With DFT (PBEsol), we obtain for Nb_Ta at a ⟨100⟩-type edge dislocation in tantalum [Im3̄m, No. 229] (slip vector ⟨100⟩ on (011), line sense along ⟨011⟩, one defect per 9.3 Å of dislocation length) a Nb nearest-neighbour distance at the dislocation core of 2.66 Å, a net charge of Nb at the dislocation core from Löwdin population analysis of 0.16 e, a separation between the most favourable binding site and the centre of the dislocation core of 1.7 Å and an excess Voronoi volume of its most stable site in the clean dislocation core of 23.6 %.